According to r2SCAN, Ti2Co3Ir3 (space group Pmmm) has a principal component of the electric field gradient at the titanium site of 1.19 ×10²¹ V/m², a titanium electric field gradient (EFG) asymmetry parameter of 0.83, a modulus of the titanium nuclear quadrupole coupling e²Qq/h of 7.10 MHz and a highest nuclear quadrupole resonance frequency of titanium of 1.41 MHz.

According to r²SCAN+rVV10, Tl6OSe2 (space group C2/m) has a principal component of the electric field gradient at the oxygen site of -3.15 ×10²¹ V/m², an oxygen electric field gradient (EFG) asymmetry parameter of 0.07, a modulus of the oxygen nuclear quadrupole coupling e²Qq/h of 1.95 MHz, a highest nuclear quadrupole resonance frequency of oxygen of 0.584 MHz, a principal component of the electric field gradient at the selenium site of 7.31 ×10²¹ V/m² and a selenium electric field gradient (EFG) asymmetry parameter of 0.12.

At the r²SCAN+U level, Na2Ni(SeO3)2 (space group P-3) shows a principal component of the electric field gradient at the sodium site of -0.076 ×10²¹ V/m², a sodium electric field gradient (EFG) asymmetry parameter of 0.00, a modulus of the sodium nuclear quadrupole coupling e²Qq/h of 0.191 MHz, a highest nuclear quadrupole resonance frequency of sodium of 0.096 MHz, a principal component of the electric field gradient at the nickel site of 0.39 ×10²¹ V/m² and a nickel electric field gradient (EFG) asymmetry parameter of 0.07.

At the r2SCAN level, Ti8FeNi3 (space group P4/mmm) shows a principal component of the electric field gradient at the iron site of -0.51 ×10²¹ V/m² and an iron electric field gradient (EFG) asymmetry parameter of 0.00.

At the r2SCAN level, Mn2CoGe (space group Imm2) shows a principal component of the electric field gradient at the cobalt site of -3.18 ×10²¹ V/m², a cobalt electric field gradient (EFG) asymmetry parameter of 0.61, a modulus of the cobalt nuclear quadrupole coupling e²Qq/h of 32.3 MHz, a highest nuclear quadrupole resonance frequency of cobalt of 6.65 MHz, a principal component of the electric field gradient at the germanium site of 2.60 ×10²¹ V/m² and a germanium electric field gradient (EFG) asymmetry parameter of 0.56.

According to r²SCAN+U, Cu2AuF6 (space group C2/c) has a principal component of the electric field gradient at the copper site of -19.4 ×10²¹ V/m², a copper electric field gradient (EFG) asymmetry parameter of 0.07, a modulus of the copper nuclear quadrupole coupling e²Qq/h of 103 MHz and a highest nuclear quadrupole resonance frequency of copper of 51.7 MHz.

According to r2SCAN, CoInGa2 (space group Cmcm) has a principal component of the electric field gradient at the cobalt site of -2.86 ×10²¹ V/m², a cobalt electric field gradient (EFG) asymmetry parameter of 0.11, a modulus of the cobalt nuclear quadrupole coupling e²Qq/h of 29.1 MHz, a highest nuclear quadrupole resonance frequency of cobalt of 6.22 MHz, a principal component of the electric field gradient at the indium site of -19.0 ×10²¹ V/m² and an indium electric field gradient (EFG) asymmetry parameter of 0.68.

According to r²SCAN+U, CaCoSnO4 (space group Imma) has a principal component of the electric field gradient at the calcium site of -1.04 ×10²¹ V/m², a calcium electric field gradient (EFG) asymmetry parameter of 0.25, a modulus of the calcium nuclear quadrupole coupling e²Qq/h of 1.02 MHz, a highest nuclear quadrupole resonance frequency of calcium of 0.218 MHz, a principal component of the electric field gradient at the cobalt site of -10.3 ×10²¹ V/m² and a cobalt electric field gradient (EFG) asymmetry parameter of 0.41.

At the r²SCAN+rVV10 level, CsI2Br (space group Pnma) shows a principal component of the electric field gradient at the cesium site of -1.48 ×10²¹ V/m², a cesium electric field gradient (EFG) asymmetry parameter of 0.42, a modulus of the cesium nuclear quadrupole coupling e²Qq/h of 0.122 MHz, a highest nuclear quadrupole resonance frequency of cesium of 0.026 MHz, a principal component of the electric field gradient at the bromine site of 32.4 ×10²¹ V/m² and a bromine electric field gradient (EFG) asymmetry parameter of 0.01.

At the r2SCAN level, Ca2CuGe (space group P21/m) shows a principal component of the electric field gradient at the copper site of -7.34 ×10²¹ V/m², a copper electric field gradient (EFG) asymmetry parameter of 0.99, a modulus of the copper nuclear quadrupole coupling e²Qq/h of 39.0 MHz, a highest nuclear quadrupole resonance frequency of copper of 22.5 MHz, a principal component of the electric field gradient at the germanium site of 4.34 ×10²¹ V/m² and a germanium electric field gradient (EFG) asymmetry parameter of 0.47.

According to r2SCAN, Mg2Pt3In2 (space group R-3m) has a principal component of the electric field gradient at the magnesium site of -1.73 ×10²¹ V/m², a magnesium electric field gradient (EFG) asymmetry parameter of 0.00, a modulus of the magnesium nuclear quadrupole coupling e²Qq/h of 8.32 MHz, a highest nuclear quadrupole resonance frequency of magnesium of 2.49 MHz, a principal component of the electric field gradient at the indium site of 13.3 ×10²¹ V/m² and an indium electric field gradient (EFG) asymmetry parameter of 0.00.

At the r2SCAN level, LaCoNb2N4 (space group Cmcm) shows a principal component of the electric field gradient at the lanthanum site of -12.1 ×10²¹ V/m², a lanthanum electric field gradient (EFG) asymmetry parameter of 0.60, a modulus of the lanthanum nuclear quadrupole coupling e²Qq/h of 60.3 MHz, a highest nuclear quadrupole resonance frequency of lanthanum of 12.4 MHz, a principal component of the electric field gradient at the cobalt site of 3.58 ×10²¹ V/m² and a cobalt electric field gradient (EFG) asymmetry parameter of 0.77.

At the r²SCAN+rVV10 level, Ag2HgSnSe4 (space group Pmn21) shows a principal component of the electric field gradient at the silver site of -4.34 ×10²¹ V/m², a silver electric field gradient (EFG) asymmetry parameter of 0.68, a principal component of the electric field gradient at the tin site of 2.05 ×10²¹ V/m² and a tin electric field gradient (EFG) asymmetry parameter of 0.77.

At the r²SCAN+U level, CdAlCrO4 (space group P4_122) shows a principal component of the electric field gradient at the chromium site of -2.66 ×10²¹ V/m², a chromium electric field gradient (EFG) asymmetry parameter of 0.05, a modulus of the chromium nuclear quadrupole coupling e²Qq/h of 9.65 MHz and a highest nuclear quadrupole resonance frequency of chromium of 4.83 MHz.

At the r2SCAN level, Sc8CS4 (space group R-3m) shows a principal component of the electric field gradient at the carbon site of -0.02 ×10²¹ V/m².

According to r²SCAN+rVV10, Ge3AsTe4 (space group Imm2) has a principal component of the electric field gradient at the arsenic site of 6.49 ×10²¹ V/m², an arsenic electric field gradient (EFG) asymmetry parameter of 0.03, a modulus of the arsenic nuclear quadrupole coupling e²Qq/h of 48.8 MHz and a highest nuclear quadrupole resonance frequency of arsenic of 24.4 MHz.